According to transition-state theory on optB88-vdW//r²SCAN+rVV10, tricarbonyl(trimethylenemethane)ruthenium adsorbed on a full inhibitor layer of 3-hexyne (bound by hexyne → C6H9* + H*; 2.6 per nm²) on clean (001) surface of C54-TiSi<sub>2</sub> (1.57 nm² surface unit cell, gas-phase pressure of 10 Pa) (remark: not checked against measurements; the slab has a lower form; with estimated vibrations) has a log10 θ<sub>eq</sub> of the intact molecule at 250 °C, neglecting reactions of -8.3.